DFT results

formula  space group  functional  remark  result
Ba2MnO4  I4/mmm  r2SCAN+U  -  formation energy -2.6 eV per atom
orthorhombic CaGa2O5Pt  Pnma  DFT (r2SCAN)  -  formation energy -1.8 eV per atom
orthorhombic HfO5Ti3  Imm2  r2SCAN+U  -  formation energy -2.9 eV per atom
orthorhombic Ca2CuMo  Immm  DFT (r2SCAN)  the magnetic order is undecided  largest atomic moment 0.09 μB; magnetisation 0.00 T; size of the spin polarisation at Fermi level 1 %
rhombohedral NiTi3Y2  R-3m  DFT (r2SCAN)  the magnetic order is undecided  largest atomic moment 0.36 μB; magnetisation 0.19 T; size of the spin polarisation at Fermi level 7 %; lead of parallel spins over the best other order -3 meV per magnetic atom
YAg3PdO4  P3  DFT (r2SCAN)  -  density 7.87 g/cm³; energy above competing phases 107 meV/atom; cohesive energy 4.37 eV/atom; states at Fermi level 0.17 per eV per atom
rhombohedral CoMn4(01-15) slab  R-3m  DFT (r2SCAN)  -  surface energy 1.8 J/m²
orthorhombic CuFeNbO6  Pmmm  r2SCAN+U  -  net magnetic moment 0.0 μB per atom
monoclinic Cl2Cs2I4Pt  C2/m  hybrid DFT (HSE06)  -  calculated least direct gap 1.59 eV
orthorhombic MgP2Sn  Pbam  DFT (r2SCAN)  -  formation energy -0.4 eV per atom
tetragonal Mo5N3VZr2  P4/mmm  DFT (r2SCAN)  -  net magnetic moment 0.0 μB per atom
trigonal Cl24Mo5Ni3  P-31m  r2SCAN+U+rVV10  -  shear modulus 7 GPa; Young's modulus 19 GPa